Simulation summary

amorphous SiO2, reaction Si-O + HCl → Si-Cl + H-O of one molecule with one Si-O bond, at one 1.63 Å bond picked for a low transition state, with the attacked Si bonded to 4 O, and the leaving O to 2 Si at an angle of 122° to the bond by r²SCAN+rVV10 (remark: this method missed its lab check on reaction energies; a learned potential made the glass) → overall reaction energy from the free gas molecule and guest-free glass to the product (negative if downhill) 0.37 eV
Si3N4 (silicon nitride) in P6_3/m, #176, beta-Si3N4 lattice, stretched by the same strain along two orthogonal axes in (11-20), thickness free to change by DFT-r2SCAN (remark: not checked against measurements; approximate; only a few wavevectors were tested) → σ_true at first loss of stability (elastic instability) 49.8 GPa, nominal biaxial strain at the first lattice instability 16.3 %
a-InGaZnO4 obtained at a quenching rate of 270 K ps⁻¹, In atom (bonded to 6 O; 2.65 Å from the defect) at interstitial H (charge -1; as a hydroxyl; nearest metals Ga at 2.2 Å, In at 2.6 Å, In at 2.6 Å, Zn at 2.9 Å and In at 3.4 Å) by LAK on r²SCAN geometries (remark: such values missed their lab check, which had only other elements; a learned potential made the glass; it may ionize in a larger cell; metals trap two of the electrons, and in HSE06 such forms are almost never as stable as charge +1) → C_Q (e²qQ/h) of ¹¹⁵In 165 MHz
reaction Ru(dmbd)(CO)3* + O* → Ru(CO)3* + CH3C(CH2)C(CH2)(CH3)O* on Ru(0001) precovered with 5.0 O per nm², 1.59 nm² cell, dmbd: 2,3-dimethylbutadiene by r²SCAN+rVV10//rev-vdW-DF2 (remark: the same calculation in rev-vdW-DF2 missed its lab check on clean surfaces' barriers; only an estimate, as no saddle converged) → E_TS − E_IS, with the reactants adsorbed separately as the initial state 3.67 eV
titanium in place of an tungsten atom in amorphous W4N, averaged over sites by PBEsol on r²SCAN geometries (remark: not checked against measurements; a learned potential made the glass; other atoms move most in some hops; only 2 sites gave a value; sites were chosen for an easy hop of the host's atom) → ΔE_a vs W self-diffusion, vacancy hop (barrier difference − binding) -0.76 eV
gas-phase reaction Rh(C5Me5)(cod) → Rh(cod) + C5Me5, cod: 1,5-cyclooctadiene by a collision-limit estimate on ωB97M-V//PBE0-D3(BJ) (remark: not checked against measurements) → upper bound on log10(k∞/s⁻¹) at 200 °C -20.8, upper bound on log10(k∞/s⁻¹) at 300 °C -13.4, upper bound on log10(k∞/s⁻¹) at 400 °C -8.2
rutile TiO2 with 1 Bi for Ti and 1 interstitial H in 8 formula units, lowest arrangement found, stress-free, space group P1, the ideal rutile cell's axes a ≤ b, single domain at 0 K and fixed strain by r²SCAN+rVV10 with PBEsol's Born charges and ε∞ (remark: this method missed its lab check; the cell is polar, so this may be a frozen ferroelectric's response; undoped rutile TiO2 comes out much too soft) → dielectric constant along c between fields of ±1 MV/cm 71.0, field-induced polarisation along c at 1 MV/cm, stiffer sense 6.14 μC cm⁻², volumetric energy density stored at a c-axis bias of 1 MV/cm of the stiffer polarity 3.04 J/cm³, electric polarisation induced by a 1 MV/cm field in the more polarisable sense of the c axis 6.25 μC cm⁻², ESD at 1 MV/cm (along c, softer polarity) 3.12 J/cm³
a-HfO2 with an OH site density of 6.7 sites/nm², reaction O-H* + HfCp(OMe)3 → O-Hf(C5H5)(OMe)2* + MeOH (HfCp(OMe)3 = (cyclopentadienyl)trimethoxohafnium) at a full inhibitor layer of bis(dimethylamino)dimethylsilane (bound by SiMe2(NMe2)2 + H* → SiC4H12N* + C2H7N; 1.7 per nm²), 1.19 nm² surface unit cell by rev-vdW-DF2//r²SCAN+rVV10 (remark: not checked against measurements; includes a rearrangement of the surface; one patch of a glass that a learned potential made; the top may be a constrained point on the way into the layer) → ΔE_TS (vs. separated reactants) 0.23 eV, E_TS(inhibited) − E_TS(uninhibited), each at its best site 1.73 eV